DFT results

Crystal & Space group & Case & Functional & Remark & Result \\
\hline
BPSG dielectric containing three boron and two phosphorus atoms per 14 silicon atoms (represented by Si28B6P4O75) & - & one CO2 molecule, at one cell's bottleneck, in a ring of 4 Si, 1 B, 2 P and 7 O atoms, centred 1.7 Å from the nearest atom of the undisturbed glass, closest contact C to O 2.40 Å & rev-vdW-DF2 on r2SCAN+rVV10 geometries & not checked against measurements; the glass is a bond-switching model & Ea for permeation (highest transition state on the easiest route through the glass vs. the free gas) 1.53 eV; migration barrier from the lowest-energy site to the highest saddle point on the most favorable path through the glass 1.83 eV \\
the reaction SiCl2I* → SiClI* + Cl* on Ni/Si-terminated NiSi(111) & - & - & optB88-vdW//rev-vdW-DF2 & not checked against measurements; the surface itself rearranges; a bond is so stretched that an adsorbate may be little more than its pieces & ΔE of reaction with adsorbates at infinite separation -0.61 eV \\
amorphous ternary oxide containing indium and zinc in a mole ratio of 1 to 5 & - & O atom (bonded to 4 Zn at 1.95 to 2.04 Å) (the higher in coupling of 2 such), defect-free, quenched sample 1 & HSE06 on r2SCAN geometries & such values missed their lab check; a learned potential made the glass & C_Q (e²qQ/h) of ¹⁷O 2.90 MHz \\
tantalum & Im-3m & Si substitutional (Si_Ta) & RPBE + defect scattering theory & - & dρ_0/dc (c → 0) 5.45 μΩ cm per at.% \\
the reaction PO* → O* + P* on Al-terminated Al3Ti(110) & - & - & harmonic transition-state theory on optB88-vdW//rev-vdW-DF2 & the same calculation in rev-vdW-DF2 missed its lab check on barriers; the saddle is mainly another motion than the bond's breaking & log10(k1/s⁻¹), forward step, T = 200 °C 11.3; log10(k1/s⁻¹), forward step, T = 300 °C 11.6; log10(k1/s⁻¹), forward step, T = 400 °C 11.8; log10 kb (s⁻¹ per site, unit coverages) at 300 °C -3.7 \\
exchange reaction SnCl4(g) + Al(CH3)3(g) → Sn(CH3)Cl3(g) + Al(CH3)2Cl(g) & - & - & transition-state theory with Eckart tunneling on ωB97M-V//ωB97X-D3(BJ) & not checked against measurements; overstated, as the saddle lies below the reactants & log10 of the reaction efficiency k/k_coll at 100 °C in the high-pressure limit -4.8; log10 of the reaction efficiency k/k_coll at 200 °C in the high-pressure limit -4.9; log10 of the reaction efficiency k/k_coll at 300 °C in the high-pressure limit -5.0; log10 of the reaction efficiency k/k_coll at 400 °C in the high-pressure limit -5.0 \\
the (323) twin boundary in β-Sn & - & - & RPBE & not checked against measurements; a lower structure may exist; may depend on the cell's size; the boundary is a wide layer & W_sep 0.44 J m-2 \\
the gas-phase insertion RhCl(PF3)2 + SiH2 → Rh(SiH2Cl)(PF3)2 & - & - & PBE0-D3(BJ)//ωB97X-D3(BJ) & the same calculation in ωB97M-V missed its lab check on activation energies & Δ‡H at 298 K (singlet PES, referenced to separated reactants) -212.2 kJ mol⁻¹ \\
amorphous oxide with a metal composition of In:Ga:Zn = 1:1:2 & - & Zn atom (bonded to 4 O; 3.13 Å from the defect) at an O vacancy (charge +2; the missing O was bonded to 1 In, 1 Ga and 2 Zn; nearest metals Zn at 1.7 Å, In at 2.3 Å, Ga at 2.5 Å, Zn at 3.1 Å and Zn at 3.3 Å) & LAK on r2SCAN geometries & such values missed their lab check; a learned potential made the glass; includes a lasting rearrangement of the glass & C_Q (e²qQ/h) of ⁶⁷Zn -10.7 MHz \\
*CH2CHCH + *O → *CHCHCH + *OH on Ni(111) & - & - & rev-vdW-DF2 & - & length of the breaking C-H bond in the transition state 1.42 Å; transition-state H–O distance for the bond being formed 1.28 Å; ν_imag of the transition state (magnitude, slab frozen) 1551 1/cm; net Bader charge of the adsorbate at the transition state -1.30 e; zero-point energy correction to the forward activation energy -0.14 eV \\
amorphous In-Ga oxide (In:Ga = 2:1) & - & O atom (bonded to 2 In and 1 Ga at 1.85 to 2.15 Å) (the higher in coupling of 2 such), defect-free, quenched sample 2 & r²SCAN & such values missed their lab check; a learned potential made the glass & C_Q (e²qQ/h) of ¹⁷O 5.92 MHz; electric-field-gradient (EFG) asymmetry η 0.08 \\
a-SiO2 (4.1 OH/nm²) & - & reaction [C4H9O3P]H* + HfCl4 → [C4H9O3P]HfCl3* + HCl at a full inhibitor layer of butylphosphonic acid (bound by BuPO3H2 + OH* → PC4H10O3* + H2O; 3.4 per nm²), 1.45 nm² cell, gas at 10 Pa & transition-state theory on r2SCAN+rVV10 & not checked against measurements; an unconfirmed saddle; one patch of a glass that a learned potential made; the slab has a lower form; with estimated vibrations & Arrhenius activation energy at 250 °C, relative to the adsorbed state 0.86 eV; lg(A/s⁻¹) for the forward reaction of the adsorbed reactant, T = 250 °C 13.1; log10(k/s⁻¹) from the adsorbed state at 250 °C 4.8; log10 of the reaction probability at 250 °C 0.0 \\